rev-vdW-DF2 with HSE06 band edges gives Pd replacing Ge (PdGe) in tetragonal GeSi3 (P-4m2, #115) (atomically ordered alloy, each species in equilibrium with its pure elemental phase) (remark: not checked against measurements) a formation energy with the Fermi level at midgap of 0.75 eV and a thermodynamically stable charge state at E_F = E_VBM + E_g/2 of 0.00 e.
DFT-HSE06 predicts that Hg replacing Ga (HgGa) in monoclinic gallia (at the Ga site with 6 O neighbors (average distance 2.00 Å), spin moment 1 μB in the 0 charge state and 0 μB in the -1 charge state) (remark: the host also self-traps holes; such barriers missed their lab check, and real ones can be far lower) has a Marcus activation energy for hole capture by the defect in charge state -1 of 0.11 eV.
rev-vdW-DF2//PBE0-D3(BJ) predicts that the gas-phase reaction RhO2 → Rh + O2 (remark: the same calculation in ωB97M-V missed its lab check on main-group barriers; the saddle lies below the separated products) has a ΔH‡_298 (single step) of 337.2 kJ mol⁻¹.
PBEsol (partly with r²SCAN force constants) + T-matrix and Boltzmann transport predicts that Zr replacing Si (ZrSi) in beta-silicon nitride (uncharged defects, mean over crystal directions) (remark: the same calculation in r2SCAN missed its lab check; may not be converged in the phonon mesh; this method makes the pure crystal's conductivity far too high; a defect's relative effect may be much too large) has a defect density required to reduce the lattice thermal conductivity by 10% at 300 K of 2.6e+18 cm⁻³ and a defect density required to reduce the lattice thermal conductivity by 50% at 300 K of 4.1e+19 cm⁻³.
PBEsol on r²SCAN geometries gives Na in solid solution in hexagonal Ti5Si3 (pentatitanium trisilicide) (P6_3/mcm, #193) (element-rich limits at μ_i = μ_i(pure element) or where a vacancy formation energy reaches zero, other compounds neglected) (remark: the same calculation in r2SCAN missed its lab check) an equilibrium activation energy Q for diffusion via Ti vacancies in the Ti-rich limit, measured from its lowest-energy site of 5.58 eV and an activation energy for Ti-vacancy-mediated diffusion at equilibrium under Si-rich conditions, referenced to the most stable site of 4.23 eV.
HSE06 on r²SCAN geometries gives the anion-plane coherent twin interface on (111) in cubic PbSe (lead(II) selenide) (Fm-3m, #225) (remark: not checked against measurements) a planar fault energy of 113 mJ/m².
B2GP-PLYP-D3(BJ)//ωB97X-D3(BJ) gives the gas-phase dissociative electron attachment e⁻ + AlMe3(OH2) → AlMe2(OH2) + CH3⁻ (remark: not checked against measurements) a thermochemical threshold E_th(0 K) of 3.65 eV.
PBE0-D3(BJ)//ωB97X-D3(BJ) predicts that the gas-phase dissociative ionization e⁻ + MgCpBr → MgCp⁺ + Br + 2 e⁻ (remark: not checked against measurements) has a thermochemical threshold E_th(0 K) of 10.82 eV.